Simulation summary

SnGe4Se2Te3 (No. 8) by r2SCAN -> heat of formation -0.12 eV/atom
MgRuPdIn (No. 216) by HSE06 -> heat of formation -0.45 eV/atom
BaSrCu2Sb2 (No. 44) by PBEsol -> heat of formation -0.70 eV/atom
KNaTl2O2 (Cm) by PBEsol -> heat of formation -0.95 eV/atom
BeZnGeSiAs4 (I-4) by MACE-MPA-0 (machine-learned potential) -> heat of formation -0.18 eV/atom
Sc2TiN3 (No. 139) by HSE06 -> heat of formation -1.99 eV/atom
CuInSnTe3Se (No. 1) by PET-OMAD-S (machine-learned potential) -> heat of formation -0.21 eV/atom
YTiNO2 (No. 24) by TM -> heat of formation -2.80 eV/atom
HfNbMo (Imma) by optB86b-vdW (remark: doubtful: it includes the strain energy of another functional's geometry) -> heat of formation -0.09 eV/atom
HfW2TiO8 (No. 65) by LDA -> heat of formation -2.91 eV/atom
CaNiMnGe2 (No. 119) by LAK (remark: doubtful: it includes the strain energy of another functional's geometry) -> heat of formation -0.38 eV/atom
Ti2As (No. 189) by PBEsol -> heat of formation -0.90 eV/atom
TaSn2 (I4/mcm) by PBEsol -> heat of formation -0.06 eV/atom
TlInZnSiTe4 (I222) by PBEsol -> heat of formation -0.21 eV/atom
InB3Sb4 (No. 115) by r2SCAN -> heat of formation 0.36 eV/atom
TiPtCu (No. 187) by SCAN+rVV10 -> heat of formation -0.67 eV/atom
AlZr2Ti (No. 123) by OFR2 -> heat of formation -0.20 eV/atom
TiMoAgAl (Pmmm) by PBEsol -> heat of formation -0.16 eV/atom
LiBrF2 (No. 194) by r2SCAN+D3(BJ) -> heat of formation -1.82 eV/atom
Sn2As2Te5 (No. 164) by LDA (remark: doubtful: it includes the strain energy of another functional's geometry) -> heat of formation -0.11 eV/atom
MgHg3S2Te2 (R3m) by LDA -> heat of formation -0.32 eV/atom
Ca3Sr3As4P2 (No. 189) by rSCAN (remark: doubtful: it includes the strain energy of another functional's geometry) -> heat of formation -1.25 eV/atom
CsZnP (No. 194) by r2SCAN -> heat of formation -0.53 eV/atom
AgGaSO5 (No. 15) by r2SCAN+D3(BJ)-ATM (remark: doubtful: it includes the strain energy of another functional's geometry) -> heat of formation -1.40 eV/atom